DFT results

## diffusion of the interstitial O along the coincidence interface of tetragonal MoSi2(110) with β-Si3N4(0001), matched at 3:1 surface cells, rotated by 29.9°, Si3N4 strained by 3.1% and 2.8%
DFT (PBEsol) results
remark: the same calculation in r2SCAN missed its lab check; an idealized interface; some host atoms leave their sites in the lowest form
ΔE_m ([-111]): 1.33 eV
migration activation energy in-plane, at right angles to [-111]: 1.33 eV
minimum migration barrier over directions, relative to the bulk value: 0.46 eV
migration barrier in the easiest direction minus the bulk's, plus the segregation energy: -3.06 eV